[DFT-HSE06] PbZn3Se2Te2 (#8): calculated smallest direct gap = 1.977 eV